First-principles data

Calculations on a free-standing 2D crystal of trigonal Ag$_2$RhBr$_6$ (P-31m) (layer count 2) with r²SCAN+rVV10 yield a density of states N(E) averaged over approximately E$_F$ ± 0.2 eV of 1.016 states/eV per atom.